DFT results

r2SCAN run on Zn₂La₃ (I4/mmm) finished: resistivity times mean free path along worst axis = 39.2 ×10⁻¹⁶ Ω m², spin polarisation of current = 23 %
r2SCAN run on Al₂Pd₉Zr (P4/mmm) finished: resistivity times mean free path along worst axis = 20.1 ×10⁻¹⁶ Ω m²
r2SCAN run on Al₄Cu₂Sc₅ (Pbam) finished: resistivity times mean free path along worst axis = 65.9 ×10⁻¹⁶ Ω m²
r2SCAN run on Ga₅CuIr₆ (Cmmm) finished: resistivity times mean free path along worst axis = 18.7 ×10⁻¹⁶ Ω m²
r2SCAN run on Sc6IrGa5 (Cmmm) finished: resistivity times mean free path along worst axis = 40.2 ×10⁻¹⁶ Ω m²
r2SCAN run on ScMg2Ni (Cmcm) finished: resistivity times mean free path along worst axis = 14.7 ×10⁻¹⁶ Ω m²
r2SCAN run on Ga₂PdLa (R-3m) finished: resistivity times mean free path along worst axis = 37.3 ×10⁻¹⁶ Ω m²
r2SCAN run on Y12Ni5In (Immm) finished: resistivity times mean free path along worst axis = 37.5 ×10⁻¹⁶ Ω m²
r2SCAN run on PdRh₆Co (C2/m) finished: resistivity times mean free path along worst axis = 11.2 ×10⁻¹⁶ Ω m²
r2SCAN run on CuP₄ (P2₁/c) finished: resistivity times mean free path along worst axis = 28.4 ×10⁻¹⁶ Ω m²
r2SCAN run on Ir₃Rh₃Zr₂ (Pmmm) finished: resistivity times mean free path along worst axis = 8.88 ×10⁻¹⁶ Ω m²
r2SCAN run on Ga₃Ag₅ (P-4m2) finished: resistivity times mean free path along worst axis = 19.9 ×10⁻¹⁶ Ω m²